{"compound": "La4SbP2Se", "space_group": "P2/m", "method": "r2SCAN+SOC", "formation enthalpy [eV atom⁻¹]": -1.90}
{"compound": "Hf3WCo2Ge3", "space_group": "Amm2", "method": "GGA-PBEsol", "formation enthalpy [eV atom⁻¹]": -0.62}
{"compound": "tetragonal LiAg2PSe4", "space_group": "#82", "method": "r2SCAN meta-GGA", "formation enthalpy [eV atom⁻¹]": -0.40}
{"compound": "orthorhombic VFeCoNi", "space_group": "#47", "method": "GGA-PBEsol", "remark": "doubtful", "formation enthalpy [eV atom⁻¹]": -0.21}
{"compound": "orthorhombic BaPdSn2", "space_group": "#63", "method": "r2SCAN meta-GGA", "formation enthalpy [eV atom⁻¹]": -0.75}
{"compound": "rhombohedral Ta4MoTe10", "space_group": "#160", "method": "r2SCAN meta-GGA", "remark": "doubtful: it includes the strain energy of another functional's geometry", "formation enthalpy [eV atom⁻¹]": -0.37}
{"compound": "monoclinic AlCu5", "space_group": "#10", "method": "SevenNet-l3i5 (machine-learned potential)", "formation enthalpy [eV atom⁻¹]": -0.10}
{"compound": "TiZr2Ru4Ge2Si2", "space_group": "Immm", "method": "r2SCAN meta-GGA", "formation enthalpy [eV atom⁻¹]": -0.71}
{"compound": "orthorhombic VRuCoNi", "space_group": "#47", "method": "RPA@PBEsol", "remark": "doubtful: it includes the strain energy of another functional's geometry", "formation enthalpy [eV atom⁻¹]": -0.13}
{"compound": "orthorhombic HfCoGa2", "space_group": "#63", "method": "PET-OMat-S (machine-learned potential)", "formation enthalpy [eV atom⁻¹]": -0.48}
{"compound": "orthorhombic C10H6N4O4", "space_group": "#69", "method": "HSE06+D3(BJ)", "remark": "doubtful: it includes the strain energy of another functional's geometry", "formation enthalpy [eV atom⁻¹]": -0.31}
{"compound": "tetragonal InAl4PSb4", "space_group": "#82", "method": "r2SCAN meta-GGA", "formation enthalpy [eV atom⁻¹]": -0.32}